DFT results

cubic antiperovskite Ca3SiO, (211) surface | r2SCAN meta-GGA | γ_surf 1.06 J/m²
SnSbTe3 in #160 | r2SCAN meta-GGA | B0 24 GPa
barium hexagallate (BaGa12O19) in #186 | r2SCAN meta-GGA | elastic shear modulus 87 GPa | Young's modulus 226 GPa
TlNbO3 in Amm2, (211) surface | r2SCAN meta-GGA | γ_surf 0.51 J/m²
Ag4HgGe2S7 in #9 | HSE06 hybrid DFT | hole Fermi surface complexity factor (HSE06) 2.2 | HSE06 hole effective mass along the lightest direction 1.31 m₀ | mh* in the heaviest direction (HSE06) 3.22 m₀ | minimum same-k energy spacing between the topmost valence band and the next near the valence band maximum in HSE06 0.03 eV | assured HSE06 complexity factor for holes 0.9 | assured valence-band density of states effective mass at the HSE06 level 1.63 m₀
Cd2Sb4SiBr8 in P3m1 | r2SCAN+rVV10 | volume 33.1 Å³/atom
dimanganese antimonide (Mn2Sb) in #63 | r2SCAN meta-GGA | magnetic moment per atom 0.02 Bohr magnetons per atom; vs measured: Mn2Sb (Cu2Sb (C38) type, P4/nmm): saturation moment per atom 0.624 μB (extrapolated to 0 K, magnetization)
Na2Sn3O7 in #2, (001) surface, another cut | r2SCAN meta-GGA (remark: may be polar) | γ_surf 0.81 J/m²
Li2ZnGaAlS5 in #4 | r2SCAN+rVV10 | volume 19.5 Å³/atom
Zr3NbMoMnGe3 in #44 | r2SCAN meta-GGA | ΔEf -0.69 eV atom⁻¹
La2Co5Ga2 in #166, (11-29) surface | r2SCAN meta-GGA | γ_surf 1.20 J/m²
TmMoO4Cl in #12 | HSE06 hybrid DFT (remark: 4f levels left out) | calculated min. direct gap 4.10 eV
La3Ti4O12 in #204 | r2SCAN meta-GGA | volume 12.5 Å³/atom
tetragonal TiIr | r2SCAN meta-GGA | calculated energy gap 0.00 eV; vs measured: TiIr (phase not stated): band gap 0 eV (a metal, no gap)
MgNiIr5CdB2 in #65, (110) surface, no spin | r2SCAN+U | γ_surf 1.94 J/m²
Mg4CdO5 in I4/m, (001) surface, sites: 1 | the study of adsorption in the RPA (on RPBE's orbitals and r2SCAN's structures) | ΔE_H* (RPA) 1.15 eV
BeGe in #198 | r2SCAN meta-GGA | magnetic moment per atom 0.00 Bohr magnetons per atom
Li2Ca11Mg21Ge2O36 in #156, (10-11) surface | r2SCAN meta-GGA (remark: may be polar) | γ_surf 1.82 J/m²
YMn26Co27 in #221 | r2SCAN meta-GGA | ΔEf -0.09 eV atom⁻¹
Bi3AsO6 in #4 | r2SCAN meta-GGA | volume 16.7 Å³/atom
Ag4CuCd7In4Se15At in P1, (11-1) surface | r2SCAN meta-GGA | γ_surf 0.34 J/m²
VB3 in #12 | r2SCAN meta-GGA | magnetic moment per atom 0.00 Bohr magnetons per atom
LaTa4O12 in Im-3m | r2SCAN meta-GGA | calculated density 7.16 g/cm3 | energy above the lowest-energy combination of other phases 104 meV atom⁻¹ | cohesion energy 7.18 eV atom⁻¹ | total density of states (TDOS) at EF 0.20 per eV per atom
Sr2Y2O5 in #63 | r2SCAN meta-GGA | ΔEf -3.45 eV atom⁻¹